DFT results

r²SCAN+U run on V3NaO8 in P2_1/m, No. 11, (10-1) facet finished: adsorption energy of H on an anion = -0.81 eV
r²SCAN+U run on 1T-MnLi2O2, (0001) facet finished: adsorption energy of H on an anion = 1.30 eV
r²SCAN+U run on V3Tl2O8 in P4bm, No. 100, (100) facet finished: adsorption energy of H on an anion = -0.39 eV
DFT-r2SCAN run on NpBa6O8 in Fm-3m, No. 225, (111) facet finished: adsorption energy of H on an anion = 0.40 eV
DFT-r2SCAN run on Ga4As2O9 in Pbam, No. 55, (010) facet finished: adsorption energy of H on an anion = 0.96 eV
r²SCAN+U run on Ruddlesden-Popper TiSr2O4, (001) facet finished: adsorption energy of H on an anion = 0.54 eV
r²SCAN+U run on V2NiO6 in P-1, No. 2, (010) facet finished: adsorption energy of H on an anion = -0.41 eV
r²SCAN+U run on CaFeO2 in P-421m, (101) surface finished: adsorption energy of H on an anion = 0.35 eV
r²SCAN+U run on double perovskite WMnBa2O6 in Fm-3m, No. 225, (111) facet finished: adsorption energy of H on an anion = -0.16 eV
DFT-r2SCAN run on ilmenite-type CuVO3 in R-3, (0001) surface finished: adsorption energy of H on an anion = -0.16 eV
DFT-r2SCAN run on Bi2Al4O9 in Pbam, (010) surface, on: anion finished: adsorption energy of H on an anion = 0.58 eV
r²SCAN+U run on V3Mn2O8 in C2/m, No. 12, (100) facet, on: anion finished: adsorption energy of H on an anion = -0.40 eV